Computed values

LaPd₅ (P6/mmm), ε_biax = +3% in the (0001) plane, all other strains zero
functional: r2SCAN meta-GGA
average nearest-neighbor distance ⟨dNN⟩: 2.817 angstrom
distance from palladium to the closest atom in its first coordination shell: 2.745 angstrom
first-shell Pd bond distance (max.): 2.754 angstrom

SnSi7 (R3), -4.5% biaxial strain in the (11-20) plane, other dimensions held
functional: DFT (PBEsol)
average nearest-neighbor distance ⟨dNN⟩: 2.332 angstrom
distance from silicon to the closest atom in its first coordination shell: 2.284 angstrom
first-shell Si bond distance (max.): 2.541 angstrom

HfTi5C3N3 (Pm), +1.5% shear strain between [001] and [010]
functional: DFT (PBE)
average nearest-neighbor distance ⟨dNN⟩: 2.136 angstrom
distance from nitrogen to the closest atom in its first coordination shell: 2.117 angstrom
first-shell N bond distance (max.): 2.238 angstrom

Ba2CeTiO6 (P4/mmm), on the lattice of Ba2CeZrO6
functional: DFT (PBEsol)
average nearest-neighbor distance ⟨dNN⟩: 2.260 angstrom
average of the 6 shortest interatomic distances from the Ti site: 2.057 angstrom

VHfCN (P4/mmm), ε_biax = +2% in the (001) plane, all other strains zero
functional: DFT (PBE)
average nearest-neighbor distance ⟨dNN⟩: 2.159 angstrom
distance from carbon to the closest atom in its first coordination shell: 2.159 angstrom
first-shell C bond distance (max.): 2.277 angstrom

GdHgAl (P6₃/mmc), fixed GdHgPb cell
functional: DFT (PBE)
average nearest-neighbor distance ⟨dNN⟩: 3.165 angstrom
average of the 3 shortest interatomic distances from the Al site: 3.006 angstrom

SrAl₂PbO₆ (I4̄2m), fixed SrAl₂TiO₆ cell
functional: r2SCAN meta-GGA
average nearest-neighbor distance ⟨dNN⟩: 1.953 angstrom
average of the 4 shortest interatomic distances from the Pb site: 2.184 angstrom

PdPb₂ (I4/mcm), ε_biax = +4.5% in the (001) plane, all other strains zero
functional: r2SCAN meta-GGA
average nearest-neighbor distance ⟨dNN⟩: 3.042 angstrom
distance from palladium to the closest atom in its first coordination shell: 2.954 angstrom
first-shell Pd bond distance (max.): 3.086 angstrom

monoclinic hafnium dioxide (P2₁/c), (100) biaxial strain, ε = +1.5%
functional: DFT (PBE)
remark: doubtful
average nearest-neighbor distance ⟨dNN⟩: 2.103 angstrom
distance from hafnium to the closest atom in its first coordination shell: 2.068 angstrom
first-shell Hf bond distance (max.): 2.306 angstrom

platinum dibismuthide (Pa3̄), fixed PtSb₂ cell
functional: r2SCAN meta-GGA
average nearest-neighbor distance ⟨dNN⟩: 2.688 angstrom
average of the 4 shortest interatomic distances from the Bi site: 2.745 angstrom

BeGeCTe (I2₁2₁2₁), ε = -2.4% along [100], all other strain components zero
functional: r2SCAN meta-GGA
average nearest-neighbor distance ⟨dNN⟩: 2.072 angstrom
distance from tellurium to the closest atom in its first coordination shell: 2.528 angstrom
first-shell Te bond distance (max.): 2.580 angstrom

KLaTi₂O₆ (Amm2), fixed KLaHf₂O₆ cell
functional: DFT (PBE)
average nearest-neighbor distance ⟨dNN⟩: 2.044 angstrom
average of the 6 shortest interatomic distances from the Ti site: 2.090 angstrom